DFT results

## AgMg2GaS4 (space group I-42m), temperature: 300, mass of: Mg, mass: 86.6
Boltzmann equation in the hybrid HSE06, with Mg's mass set to 86.6 results
share of the lattice thermal conductivity that is tunnelling between modes at 300 K by the Boltzmann equation in HSE06, with one element's mass changed: 2.20 %
share of the heat-carrying phonons' scattering that is by four-phonon collisions at 300 K by the Boltzmann equation in HSE06, with one element's mass changed: 26.1 %
free path beyond which half of the heat is carried at 300 K by the Boltzmann equation in HSE06, with one element's mass changed: 93.4 nm
lattice thermal conductivity along a at 300 K by the Boltzmann equation in HSE06, with one element's mass changed: 3.92 W/(m K)
lattice thermal conductivity along b at 300 K by the Boltzmann equation in HSE06, with one element's mass changed: 3.92 W/(m K)
lattice thermal conductivity along c at 300 K by the Boltzmann equation in HSE06, with one element's mass changed: 4.12 W/(m K)

## ordered ZnSn<sub>0.5</sub>Ge<sub>0.5</sub>N<sub>2</sub> (space group Pmn2<sub>1</sub>), temperature: 300, mass of: Ge, mass: 28.1
Boltzmann equation in the hybrid HSE06, with Ge's mass set to 28.1 results
share of the lattice thermal conductivity that is tunnelling between modes at 300 K by the Boltzmann equation in HSE06, with one element's mass changed: 0.34 %
share of the heat-carrying phonons' scattering that is by four-phonon collisions at 300 K by the Boltzmann equation in HSE06, with one element's mass changed: 3.7 %
free path beyond which half of the heat is carried at 300 K by the Boltzmann equation in HSE06, with one element's mass changed: 480.2 nm
lattice thermal conductivity along a at 300 K by the Boltzmann equation in HSE06, with one element's mass changed: 47.87 W/(m K)
lattice thermal conductivity along b at 300 K by the Boltzmann equation in HSE06, with one element's mass changed: 40.80 W/(m K)
lattice thermal conductivity along c at 300 K by the Boltzmann equation in HSE06, with one element's mass changed: 47.53 W/(m K)

## RbErZnSe3 (space group Cmcm), temperature: 300, mass of: Rb, mass: 7.0
Boltzmann equation in the hybrid HSE06, with Rb's mass set to 7 results
share of the lattice thermal conductivity that is tunnelling between modes at 300 K by the Boltzmann equation in HSE06, with one element's mass changed: 5.41 %
share of the heat-carrying phonons' scattering that is by four-phonon collisions at 300 K by the Boltzmann equation in HSE06, with one element's mass changed: 12.2 %
free path beyond which half of the heat is carried at 300 K by the Boltzmann equation in HSE06, with one element's mass changed: 24.3 nm
lattice thermal conductivity along a at 300 K by the Boltzmann equation in HSE06, with one element's mass changed: 3.35 W/(m K)
lattice thermal conductivity along b at 300 K by the Boltzmann equation in HSE06, with one element's mass changed: 0.46 W/(m K)
lattice thermal conductivity along c at 300 K by the Boltzmann equation in HSE06, with one element's mass changed: 2.32 W/(m K)